Within PBEsol+DMFT, RuGe (space group P6/mmm, No. 191) is found to have a maximum long-time d-shell magnetic moment in the paramagnetic phase of 0.291 μ_B, an instantaneous d-shell moment (maximum over sites) of 1.498 μ_B and a quasiparticle mass renormalisation of 1.367. IrNi7 (space group Fm-3m) (+1.5% uniaxial strain along [001]) was studied in PBEsol+DMFT, where its maximum long-time d-shell magnetic moment in the paramagnetic phase equals 0.465 μ_B, its instantaneous d-shell moment (maximum over sites) equals 1.050 μ_B and its quasiparticle mass renormalisation equals 1.972. Within PBEsol+DMFT, TiMn2Fe5 (space group I4/mmm, No. 139) (+1.5% biaxial strain in the (001) plane) is found to have a maximum long-time d-shell magnetic moment in the paramagnetic phase of 3.065 μ_B and an instantaneous d-shell moment (maximum over sites) of 3.375 μ_B. Within PBEsol+DMFT, Mg3MoN3 (space group Cmcm, No. 63) is found to have a maximum long-time d-shell magnetic moment in the paramagnetic phase of 0.085 μ_B, an instantaneous d-shell moment (maximum over sites) of 1.686 μ_B and a quasiparticle mass renormalisation of 1.100.